| Formula | Space group | Case | Theory | Calculated energy band gap [eV] | experiment |
|---|---|---|---|---|---|
| AgCuIn2Se2S2 | P1 | - | AK13 | 0.86 | - |
| Al5N2As3 | R3m | P = 3 GPa | HSE03 | 0.00 | - |
| SnSi3Ge4 | P3m1 | - | rSCAN | 0.00 | - |
| Hg2Zn3S2Te3 | Imm2 | +1% strain applied along the [100] axis | DFT-PBEsol | 0.00 | - |
| La5YAu4Cd2 | I4mm | - | DFT-PBEsol | 0.00 | - |
| In4GaP3Sb2 | R3m | - | DFT (LDA) | 0.00 | - |
| CuTiP2 | P4/nmm | lattice parameters set to CuZrP2 values | DFT-HSE06 | 0.00 | - |
| YScInN3 | I4mm | ε_biax = +1.6% in the (001) plane, all other strains zero | DFT-HSE06 | 1.77 | - |
| RuPt3 | Cmmm | - | vdW-DF2 | 0.00 | - |
| Y2NiAg | Amm2 | - | PBEsol+DMFT | 0.00 | - |
| LiRuF6 | P312 | +3% (11-20) biaxial strain | GW (G0W0 from HSE06) | 6.01 | - |
| CsZn4P3 | P4/mmm | +1.2% strain applied along the [001] axis | HSEsol | 0.87 | - |
| In5AlN3P3 | P3m1 | shear strain of +3.6% between the [0001] and [1-100] directions | HSE12s | 0.00 | - |
| SiGe | R-3m | +0.75% (0001) biaxial strain | B1WC | 1.12 | Si0.5Ge0.5 (alloy, amorphous): optical gap 1.43 eV (film, hydrogenated a-Si,Ge:H, about 50 at.% Ge, magnetron sputtered, Tauc plot) |
| Lu2CuAl3 | P3m1 | - | PBEsol+SOC | 0.00 | - |
| NaZnBN2 | I-4m2 | - | RS-DDH | 3.50 | - |